Calculated properties

Q: What does r²SCAN give for the bcc-Mo Σ17(334) STGB ([1-10] tilt axis)?
A: The radius of the largest interstitial hole, to the nearest nucleus is 2.09 Å.

Task: estimate the r²SCAN result for the Σ33 (118)/[1-10] symmetric tilt boundary of bcc-W.
Answer: radius of the largest interstitial hole, to the nearest nucleus 2.25 Å

Q: What does r²SCAN give for the asymmetric 52.2° grain boundary (3 -4 0)/(2 -11 10) (Σ75) in CsCl-type RhAl?
A: The radius of the largest empty sphere, measured to the nearest nucleus is 2.23 Å.

Q: What does r²SCAN give for the Σ5 (310)[001] symmetric tilt grain boundary in rock-salt HfN (remark: a lower structure may exist)?
A: The radius of the largest interstitial hole, to the nearest nucleus is 2.25 Å.